First-principles data

Li2HgSc2Te5 (space group R3m) / r2SCAN+rVV10 / formation energy per atom: -1.11 eV atom⁻¹
Ba2CoSbO6 (space group I4/mmm) / r2SCAN meta-GGA / theoretical band gap Eg: 0.96 eV
MnPdSi (space group Pnma) / r2SCAN meta-GGA / formation energy per atom: -0.52 eV atom⁻¹
K3La3Te2S4 (space group P-3m1) / r2SCAN+rVV10 / theoretical band gap Eg: 1.79 eV